orthorhombic CsCuO (Cmcm, no. 63) by HSE06 → theoretical least direct gap 2.22 eV, theoretical band gap with spin-orbit coupling 2.20 eV
monoclinic BaPt$_{2}$S$_{4}$ (P2$_{1}$/m, no. 11) by GW (G₀W₀@r2SCAN) → theoretical least direct gap 2.27 eV, quasiparticle weight at valence top 0.75, quasiparticle weight at conduction bottom 0.77, theoretical band gap with spin-orbit coupling 2.16 eV, theoretical least direct gap with spin-orbit coupling 2.22 eV